Computed values

Ir2ErSi2 (space group I4/mmm), 193Ir Mössbauer spectroscopy / DFT (r2SCAN) / Ir Mössbauer isomer shift with respect to iridium metal: -0.06 mm/s
IrMnLaSi2 (space group I-4m2), 193Ir Mössbauer spectroscopy / DFT (r2SCAN) / Ir Mössbauer isomer shift with respect to iridium metal: 0.12 mm/s
AlZnIrTi (space group F-43m), 193Ir Mössbauer spectroscopy / DFT (r2SCAN) / Ir Mössbauer isomer shift with respect to iridium metal: 1.19 mm/s / QS(Ir): 0.00 mm/s
Zn3IrCa2 (space group P63/mmc), 193Ir Mössbauer spectroscopy / DFT (r2SCAN) / Ir Mössbauer isomer shift with respect to iridium metal: 0.50 mm/s
IrNi3La3 (space group Cmcm), 193Ir Mössbauer spectroscopy / DFT (r2SCAN) / Ir Mössbauer isomer shift with respect to iridium metal: 1.70 mm/s
RuIrZnGe (space group F-43m), 193Ir Mössbauer spectrum / DFT (r2SCAN) / Ir Mössbauer isomer shift with respect to iridium metal: -1.10 mm/s / QS(Ir): 0.00 mm/s
IrNi2Hf2 (space group P4/mbm), 193Ir Mössbauer spectroscopy / DFT (r2SCAN) / Ir Mössbauer isomer shift with respect to iridium metal: 0.46 mm/s
Sr2Ir3Sn (space group R-3m), 193Ir Mössbauer spectrum / DFT (r2SCAN) / Ir Mössbauer isomer shift with respect to iridium metal: 0.21 mm/s
Tm5Ir4Si10 (space group P4/mbm), 193Ir Mössbauer spectrum / DFT (r2SCAN) / Ir Mössbauer isomer shift with respect to iridium metal: 0.58 mm/s
Mo2IrPd (space group Pmm2), 193Ir Mössbauer spectrum / DFT (r2SCAN) / Ir Mössbauer isomer shift with respect to iridium metal: 1.15 mm/s
IrPtTe6 (space group R-3), 193Ir Mössbauer spectroscopy / r²SCAN+rVV10 / Ir Mössbauer isomer shift with respect to iridium metal: -0.61 mm/s
Y2ScIr2 (space group P4/mbm), 193Ir Mössbauer spectrum / DFT (r2SCAN) / Ir Mössbauer isomer shift with respect to iridium metal: 2.29 mm/s